DFT results

formula  space group  case  method  remark  result
zinc-blende GeSi  F-43m  Li on Si's site  HSE  -  d_min(Li–Ge), q = +1 2.43 Å; distance of the Li atom from the lattice site, charge +1 0.89 Å; d_min(Li–Ge), q = 0 2.42 Å; distance of the Li atom from the lattice site, charge 0 0.37 Å; d_min(Li–Ge), q = -1 2.33 Å; distance of the Li atom from the lattice site, charge -1 0.23 Å
rhombohedral InGaZnO4 (R3m) with Hf substituting for 25% of the Zn (3.1×10²¹ dopants per cm³)  -  gallium and zinc occupying different crystal layers, neutral dopant superlattice, r2SCAN cell parameters of the undoped host, SOC excluded  LAK on r2SCAN geometries  not checked against measurements  free-electron density normalized to the dopant density (n/N_dop) 2
SiH3* on Rh(111) at an acac precoverage of 1.3 nm⁻²  -  1.57 nm² cell, acac: acetylacetonate  RPBE//rev-vdW-DF2  the same calculation in rev-vdW-DF2 missed its lab check on clean surfaces; a bond is so stretched that an adsorbate may be little more than its pieces; an adsorbed state may be short-lived  reaction energy of formation from gaseous SiH4 and gaseous H2 -1.50 eV
the reaction Al(CH3)Cl2* → AlCl2* + CH3* on Al/Sc-terminated Al3Sc(111)  -  -  harmonic transition-state theory on r2SCAN+rVV10//rev-vdW-DF2  the same calculation in rev-vdW-DF2 missed its lab check on barriers  200 °C forward rate constant, log10(k/s⁻¹) 4.4; 300 °C forward rate constant, log10(k/s⁻¹) 5.7; 400 °C forward rate constant, log10(k/s⁻¹) 6.6; 300 °C reverse rate constant per site at unit coverages, log10(k/s⁻¹) 7.5; log10 of the reactive sticking probability at 300 °C 0.0
diamond (carbon)  -  interstitial N atom, charge 0, spin 1/2, about C2v symmetry, nucleus: C with 4 C at 1.50 to 1.55 Å, 3.54 Å from the atom with the most spin, mean of 4 alike  DD-PBE0 on HSE06 geometries  -  ¹³C isotropic hyperfine parameter a_iso 9.73 MHz; ¹³C anisotropic hyperfine parameter b (A∥ = a + 2b) 1.21 MHz; Voronoi atomic spin population ρ 0.008 electrons
process SiFBrI2(g) + e⁻ → SiFI2(g) + Br⁺(g) + 2e⁻  -  -  PBE0-D3(BJ)//ωB97X-D3(BJ)  not checked against measurements  thermodynamic threshold (T = 0 K) 15.47 eV
alpha-quartz silica  P3221  P–B defect pair (P_{Si}–B_{Si}), charge +1, spin 1/2, about C1 symmetry, nucleus: O with 2 Si at 1.59 to 1.62 Å, 2.64 Å from the atom with the most spin  HSE  -  ¹⁷O A_iso -2.92 MHz; ¹⁷O anisotropic HFCC A_aniso (A∥ = A_iso + 2A_aniso) -5.63 MHz; electric quadrupole interaction constant eQV_zz/h of O-17 -5.67 MHz; asymmetry parameter η 0.22; Voronoi atomic spin population ρ 0.030 electrons; s-projected spin magnetization within the atom's PAW sphere 0.001 electrons
H_i defect in amorphous In-Ga oxide, cation ratio In:Ga = 2:1  -  mean across sites  HSE06 (relaxed in HSE06)  a learned potential made the glass; not checked against measurements; the RPA puts such levels lower in energy; some of its traps are shallow in r2SCAN, and may ionise in a larger cell  (-/+) transition level below the conduction band -0.95 eV; energy of the conduction band minimum relative to the (+1/-1) transition level, after any downhill hop at each charge -0.97 eV
Nb (niobium)  Im-3m  pure shear stress on the (123) plane in the [-1-11] direction  r²SCAN  this method missed its lab check; the structure may change to another form before the highest stress  ideal shear strength (first maximum of the true stress) 6.19 GPa; theoretical shear strength normalised by the shear modulus 0.256
ZnTe  F-43m  perfect screw dislocation, Burgers vector 1/2⟨110⟩, line along ⟨110⟩, core structure: shuffle set, in the middle of a six-membered ring, dipole array with cores 21 Å apart  r²SCAN  not checked against measurements  lower end of the bond-angle range in the core region 90 deg; max. bond angle in the core region 132 deg; lowest Voronoi volume change per atom with respect to the bulk, dislocation core -2.3 %; maximum Voronoi volumetric strain of an atom in the core, relative to bulk 1.6 %
the reactant complex of the gas-phase reaction HfI4 + SiF(OH)(OSiH3)2 → Hf(OSiF(OSiH3)2)I3 + HI  -  singlet; second reactant: a molecular model of a silanol beside a fluoride; surface modeled: silica  r2SCAN-D4//ωB97X-D3(BJ)  not checked against measurements  relative enthalpy at 298 K (vs. separated reactants) -54.0 kJ mol⁻¹
non-crystalline InGaZnO4 formed by cooling at 3 kelvin per picosecond  -  O atom (bonded to 2 In and 1 Ga; 3.21 Å from the defect) at an O vacancy (charge 0; the missing O was bonded to 1 In and 2 Ga; nearest metals Ga at 1.5 Å, Ga at 1.7 Å, In at 2.4 Å, In at 3.2 Å and Ga at 3.6 Å)  LAK on r2SCAN geometries  such values missed their lab check; a learned potential made the glass  ¹⁷O C_Q 5.35 MHz